Q: What does HISS+SOC give for La₃H₃I₂ClBr₃ (Cm)?
A: The calculated energy gap is 4.83 eV.

Q: What does LDA give for MoTeS₄ (P2/m) (under biaxial strain of +3% in the (100) plane)?
A: The DOS near E_F (about ±0.2 eV) is 0.772 states/eV per atom, the spin polarisation in the vicinity of the Fermi level is 6.79 % and the largest atomic spin magnetic moment is 0.689 Bohr magnetons.

Q: What does LAK give for ordered CdS₀.₄Te₀.₆ (I4̄m2)?
A: The mean atomic volume is 32.7 Å3/atom.

Task: estimate the PBEsol result for AlInPAs (Pmm2) (under biaxial strain of +2% in the (001) plane).
Answer: mean atomic volume 24.4 Å3/atom

Q: What does r2SCAN give for ordered Cd₀.₅Zn₀.₅Te (Pmc2₁)?
A: The calculated minimum vertical band gap is 1.396 eV.

Q: What does r2SCAN give for AuBa₂P (R3m)?
A: The m_e* is 0.44 m0.

Q: What does HSEsol give for BiCu₂Tl (Pmmn)?
A: The calculated energy gap is 0.00 eV.

Task: estimate the HSE06 result for half-Heusler PtTiGe (under biaxial strain of +0.8% in the (001) plane).
Answer: mean atomic volume 17.5 Å3/atom

Q: What does r2SCAN give for AlAuO₂ (Pna2₁)?
A: The formation energy from the elements is -1.79 eV atom⁻¹.

Q: What does vdW-DF2 give for AgCuY (C2/m)?
A: The mean atomic volume is 21.7 Å3/atom.

Task: estimate the MS-B86bl result for TiV2MoO6 (R3) (remark: doubtful).
Answer: largest atomic spin magnetic moment 1.955 Bohr magnetons

Task: estimate the LDA result for InSe (Pnnm) (remark: doubtful: it relaxed to a cell whose proportions differ from the given one's by over 8%).
Answer: mean atomic volume 24.5 Å3/atom

Task: estimate the LDA result for ordered Mg₀.₂₅Hg₀.₇₅Se (P4̄3m).
Answer: polycrystalline longitudinal elastic wave velocity v_l 3.228 km s⁻¹, isotropic aggregate V_S 1.417 km s⁻¹ and θ_D^el 158.2 K

Task: estimate the rMS-RPBEl result for Zn₄AuZr (P6/mmm).
Answer: mean atomic volume 16.1 Å3/atom

Task: estimate the SevenNet-l3i5 (machine-learned potential) result for HfZnAg₂Te₄ (I4̄) (remark: without LO-TO splitting).
Answer: ω_max(Γ) 166 cm-1

Task: estimate the HSE06 result for Ca2BiNbO6 (C2/m).
Answer: crystallographic density D_x 5.725 g/cm^3, mean nearest-neighbour (NN) spacing 2.087 Å, a 9.885 Å, unit cell dimension b 5.850 Å, lattice constant c 5.754 Å and ∠(a, c) of the conventional cell 123.6 °

Task: estimate the LAK result for IrCrTa₂ (P4/mmm) ((001) biaxial strain, ε_∥ = -3.6%, ε_⊥ = 0).
Answer: calculated energy gap 0.00 eV

Task: estimate the PBEsol result for AuMoZr₂ (Fm3̄m).
Answer: mean atomic volume 18.5 Å3/atom

Q: What does rVV10 give for GaInTe₃ (Cmc2₁) (remark: doubtful: the gap is so narrow that the bands may be crossed or inverted)?
A: The calculated energy gap is 0.04 eV.

Task: estimate the r2SCAN result for GaCo₂La (R3̄m) (remark: without LO-TO splitting).
Answer: ω_max(Γ) 280 cm-1

Task: estimate the optB88-vdW result for GaCu₃ (Pm3̄m).
Answer: mean atomic volume 12.7 Å3/atom

Task: estimate the EAM (force field) result for β1-AlCu₃ (under biaxial strain of -1% in the (111) plane).
Answer: strain energy per atom 1.962 meV/atom and average in-plane stress (σ_xx + σ_yy)/2 (tensile > 0) -2.403 GPa

Q: What does BEEF-vdW give for CaPd2AgZn2 (P-3m1)?
A: The DOS near E_F (about ±0.2 eV) is 0.401 states/eV per atom, the G_H is 23.89 GPa, the isotropic Young's modulus in the Voigt–Reuss–Hill (VRH) scheme is 63.25 GPa, the C11 is 120.6 GPa, the C12 is 65.62 GPa and the C13 is 38.05 GPa.

Task: estimate the LAK result for MgCaNa₂As₂ (P4̄m2).
Answer: mean atomic volume 26.3 Å3/atom